Simulation summary

Formula	Space group	Functional	net magnetization [μB per atom]
BeH₂B₂O₅	C2, #5	r2SCAN0	0.0
TiNb₂Ru₃As₃	Amm2, #38	PBEsol	0.0
V3O2F4	P42/mnm	r2SCAN	0.0
ReIr	Pmma, #51	PBE	0.0
Cr₃B₄	Immm, #71	r2SCAN	0.0
tolbachite (CuCl₂)	C2/m, #12	r2SCAN+rVV10	0.0
LuAgSe₂	I4₁/amd, #141	r2SCAN+rVV10	0.0
BaCrO₃Cl₂	P1, #1	r2SCAN+rVV10	0.0